Simulation summary

elpasolite K2NaScF6; r2SCAN0; calculated band gap 10.55 eV
triclinic Li2Mg(CO3)2 in P-1; an optimally tuned hybrid; calculated band gap 9.60 eV
9R-CsNiF3; DFT-r2SCAN; calculated band gap 3.20 eV
hexagonal AuNbS2 in P-6m2; DFT-r2SCAN; calculated band gap 0.00 eV
orthorhombic AsCl3 in Pnma; r2SCAN+D4; calculated band gap 4.18 eV
spinel HgAl2S4; DFT-HSE06; calculated band gap 2.41 eV
triclinic ordered Se4I0.5Br0.5 in P1; DFT-HSE06; calculated band gap 1.48 eV
monoclinic Pd3Se2S4 in C2/c; DFT-HSE06; calculated band gap 1.80 eV
rhombohedral SrZrSe3 in R-3; r2SCAN+rVV10; calculated band gap 1.93 eV
Pr2NiO4 in P42/ncm; r2SCAN+U (remark: 4f levels left out); calculated band gap 2.43 eV
ScCo3C in Pm-3m; DFT-r2SCAN; calculated band gap 0.00 eV
cotunnite SrF2; G0W0 with spin-orbit coupling; calculated band gap 11.32 eV